Calculated properties

According to r²SCAN, BiAu5S4 [P-1] has a distance to the next valence band of 0.87 eV. According to r²SCAN, YBi2O4At [P4/mmm] has a distance to the next valence band of 0.81 eV. According to r2SCAN+rVV10, Ca2MgO2Br2 [I4/mmm] has a distance to the next valence band of 0.47 eV. According to r2SCAN+rVV10, Tl2UO2Cl4 [C2/m] has a distance to the next valence band of 0.08 eV. At the r2SCAN+rVV10 level, CaLaCuSe₃ [Pnma] shows a distance to the next valence band of 0.15 eV. According to r2SCAN+rVV10, C₁₆H₁₂Cu₂HgI₄N₂S [C2/c] has a distance to the next valence band of 0.00 eV. According to r2SCAN+rVV10, SrCa₂CdBr₈ [P2/m] has a distance to the next valence band of 0.01 eV. According to r²SCAN, Al₂SiSe [I-42d] has a distance to the next valence band of 0.00 eV. At the r²SCAN level, KGe₃TaO₉ [P-6c2] shows a distance to the next valence band of 0.02 eV. According to r2SCAN+rVV10, Tl2BrCl [P4/mmm] has a distance to the next valence band of 0.13 eV. According to r²SCAN, KGeH2 [P1] has a distance to the next valence band of 0.85 eV. At the r2SCAN+rVV10 level, Ca₄MgTe₅ [R-3m] shows a distance to the next valence band of 0.00 eV. At the r2SCAN+rVV10 level, Cs₂TeAt₆ [Fm-3m] shows a distance to the next valence band of 0.00 eV. At the r2SCAN+rVV10 level, C12H8BrCuN2 [P-1] shows a distance to the next valence band of 0.24 eV. According to r²SCAN, Y(OH)Se [P2₁/m] has a distance to the next valence band of 0.37 eV. At the r2SCAN+rVV10 level, Sn₂Se₃ (tin sesquiselenide) [Cc] shows a distance to the next valence band of 0.72 eV.